Within rev-vdW-DF2, SiBrI(ads) on Si-terminated TiSi₂(111), C54 phase (remark: some starts fell apart, so it may be short-lived) is found to have a nearest-neighbour Si_ads–Ti_surf distance of 2.48 Å, a nearest-neighbour distance from adsorbate Si to surface Si of 2.54 Å, an intra-adsorbate Br–Si bond length of 2.28 Å and an intra-adsorbate Si–I bond length of 2.53 Å.